First-principles data

[PET-MAD-S 1.6+D3(BJ) (machine-learned potential)] ScB4Sb5 (space group I-4): average volume per atom = 21 Å3/atom
[rev-vdW-DF2] Ag2TeCl6 (space group R-3), -0.5% (11-20) biaxial strain: average volume per atom = 25 Å3/atom
[LDA+SOC] germanium(IV) sulfide (GeS2) (space group I-42d), under uniaxial strain of +3% in the [001] direction: calculated smallest direct gap = 2.512 eV
[TASK] AgNSiO (space group Cmcm): density of states N(E) averaged over approximately E_F ± 0.2 eV = 0.304 states/eV per atom
[BEEF-vdW] LaY3Ag2 (space group P4/mmm) (remark: without LO-TO splitting): maximum zone-center phonon frequency (no LO-TO splitting) = 133 1/cm
[DFT (PBEsol)] Cs3Cl2Br (space group P-6m2), -0.8% uniaxial strain along [0001]: E(ε) − E(0) = 0.202 meV per atom, tension-positive uniaxial stress = -0.168 GPa
[r²SCAN+rVV10] ordered HfPdSi0.5Ge1.5 (space group Amm2): E_f = -0.4 eV per atom
[EAM (force field)] Ta4Au (space group Fmmm) (remark: doubtful: it relaxed to a cell whose proportions differ from the given one's by over 8%): average volume per atom = 18 Å3/atom